Simulation summary

Compound	Space group	Functional	ΔE_mix vs. R3m ZnGa2Se4 and R3m ZnGa2S4 [meV per atom]
monoclinic ordered ZnGa2Se2.5S1.5	No. 6	rev-vdW-DF2	4.298